Simulation summary

With r2SCAN+rVV10, we obtain for SnCdTe2 in P3m1 a lowest Γ-point phonon frequency excluding acoustic modes (imaginary reported as negative) of 16.34 1/cm.
With optB88-vdW, we obtain for Ba3Pt3AlZn2In3 in Cm (remark: doubtful: it includes the strain energy of another functional's geometry) an energy of mixing ΔE_mix (reference states: BaPtZnIn and BaPtAlIn, both in space group R3m) of -4.698 meV/atom.
With HSE06, we obtain for Rh3Pt in Cmmm an average DOS within approximately ±0.2 eV of the Fermi level of 1.065 states/eV per atom and a mean carrier speed at the Fermi energy of 5.080 10⁵ m/s.
Calculations on tetragonal SrCuO2 (ε_biax = +0.8% in the (001) plane) with r2SCAN yield a lowest Γ-point phonon frequency excluding acoustic modes (imaginary reported as negative) of 151.3 1/cm.
Calculations on Ca2DyO3 in P-3m1 with HSE06 yield a magnetic moment per atom of 0.7 μ_B/atom.
Calculations on Co2PdSn4 in R-3m (+2.25% biaxial strain in the (0001) plane) with PBEsol yield a volume of 19 Å3/atom.
With rVV10, we obtain for ZrMoSe3Te in P3m1 (+0.5% biaxial strain in the (0001) plane) a lowest Γ-point phonon frequency excluding acoustic modes (imaginary reported as negative) of 17.78 1/cm.
With r2SCAN, we obtain for Cs2SrOsO6 in Fm-3m (remark: without LO-TO splitting) a highest phonon wavenumber at q = 0 (without LO–TO splitting) of 821 1/cm.
Calculations on Li2BaMg2Si2 in R-3m with PBEsol yield an average DOS within approximately ±0.2 eV of the Fermi level of 0.136 states/eV per atom.
With HSEsol+SOC, we obtain for MgZnTe2 in I-42d (+0.5% biaxial strain in the (110) plane) a volume of 31 Å3/atom.
Calculations on NbWO4 in Pm with vdW-DF2 yield an average DOS within approximately ±0.4 eV of the Fermi level of 0.458 states/eV per atom.
Calculations on Sn4TiS4Se6 in P3m1 (under 1 GPa pressure) with rVV10 (remark: doubtful: the gap is so narrow that the bands may be crossed or inverted) yield a calculated band gap of 0.1 eV.
With HSE06, we obtain for MgSc2Zr in P4/mmm a lowest Γ-point phonon frequency excluding acoustic modes (imaginary reported as negative) of 145.6 1/cm.
Calculations on Cs2TiCl4Br2 in C2/m (same cell size and shape as Cs2HfCl4Br2) with DD-RSH-CAM+SOC yield a calculated E_g (direct) of 4.981 eV.
Calculations on Ca2Zn2SiAs in P-6m2 with PBEsol yield an average DOS within approximately ±0.2 eV of the Fermi level of 0.535 states/eV per atom, a VRH shear modulus G of 31.41 GPa, an aggregate Young's modulus Y (VRH) of 79.17 GPa, an elastic stiffness coefficient c11 of 127.7 GPa, an elastic stiffness coefficient c12 of 49.16 GPa and an elastic stiffness coefficient c13 of 33.42 GPa.
Calculations on Pt2Au in Immm with r2SCAN yield a ΔE_f of 0.1 eV/atom.
Calculations on Al6P5As in Pmm2 with PBEsol yield a lowest Γ-point phonon frequency excluding acoustic modes (imaginary reported as negative) of 78.92 1/cm.
Calculations on Pd2B in Pnnm (ε_biax = -3.6% in the (100) plane) with r2SCAN yield an average DOS within approximately ±0.2 eV of the Fermi level of 0.250 states/eV per atom, a ΔE vs. the undeformed cell of 18.10 meV/atom and a mean in-plane normal stress in the tension-positive convention of -6.626 GPa.
With BLYP, we obtain for VTiSi2C4 in P3m1 a ΔE_f of -0.2 eV/atom.
Calculations on anti-B-sesquioxide-type Mg3N2 in C2/m with r2SCAN yield a lowest Γ-point phonon frequency excluding acoustic modes (imaginary reported as negative) of 127.0 1/cm.
Calculations on NaAgGa2Te4 in I-4 (ε_biax = -0.75% in the (001) plane) with r2SCAN (remark: without LO-TO splitting) yield a highest phonon wavenumber at q = 0 (without LO–TO splitting) of 205 1/cm.
With EAM (force field), we obtain for Ag5Al in P4/mmm (at 1.5 GPa) a lowest Γ-point phonon frequency excluding acoustic modes (imaginary reported as negative) of 54.96 1/cm.
With PBEsol, we obtain for Y2C electride in R-3m (under +3% shear between [11-20] and [1-100]) (remark: without LO-TO splitting) a highest phonon wavenumber at q = 0 (without LO–TO splitting) of 402 1/cm.
Calculations on Si2SO3 in C2 with HSE06 yield a calculated band gap of 6.2 eV.